Simulation summary

Within optB88-vdW//rev-vdW-DF2, the reaction cyclo[C(CH2CH3)CH2CH2CH2CH2]* → cyclo[C(CH2CH3)CH2CH2CH2CH]* + H* on Al-terminated NiAl(100) (remark: the same calculation in rev-vdW-DF2 missed its lab check) is found to have a forward activation barrier from the adsorbed reactant of 0.98 eV. layered hexagonal GaN alloyed with Mg and Sn (25% and 25% of the cation sublattice, respectively), flat layers imposed (σ = 0, single SQS configuration, Ga24Mg12Sn12N48) was studied in r²SCAN+rVV10 (remark: not checked against measurements), where its lattice constant a equals 3.476 Å and its unit-cell edge c equals 4.612 Å. The band of the torsion of OH bonded to Si (mixed with the bend of OH bonded to Al; one mode per cell) at the reacting site before the step Al-O-H* + Hf(NMe2)4 → Al-O-Hf(NMe2)3* + HNMe2 (earlier: AlMe3 monomer binds at O-H and loses Me as CH4, then H2O replaces the grafted group's Me with OH, releasing CH4 (twice)) on alpha-cristobalite SiO2 (101) surface carrying 4.9 × 10¹⁴ single silanols/cm² (1.6 nm² surface cell) was studied in rev-vdW-DF2 (remark: not checked against measurements), where its out-of-plane IR intensity per cell equals 2.0 km/mol. Within HSE, a Ga-on-Al substitution paired with a Mg-on-Al substitution in theta-Al2O3 (charge 0, spin 1/2, on the Al site with 4 O at a mean 1.77 Å and the Al site with 6 O at a mean 1.93 Å, about C1 symmetry, nucleus: O with 2 Al at 1.82 to 1.97 Å and 1 Mg at 2.13 Å, with the most spin) (remark: HSE06, which gave the structure, may spread the hole too far) is found to have a ¹⁷O A-tensor eigenvalue of smallest magnitude of 70.6 MHz, an oxygen-17 hyperfine interaction tensor eigenvalue with the middle absolute value of 71.3 MHz, an oxygen-17 hyperfine interaction tensor eigenvalue farthest from zero of -291 MHz and a core-polarization contribution to the ¹⁷O isotropic hyperfine coupling constant of 101 MHz.